- AlSb in F-43m: PET-OMat-S (machine-learned potential) formation enthalpy -0.15 eV/atom [experiment: formation enthalpy -50.2 kJ/mol (zincblende, 300 K)]
- Co2ZrSi2 in I4/mmm, +1.5% shear strain between [100] and [001]: DFT (PBEsol) density of electronic states g(E) within roughly 0.2 eV on either side of the Fermi level 0.516 states/eV per atom, E(ε) − E(0) 1.139 meV atom⁻¹, shear stress τ 1.850 GPa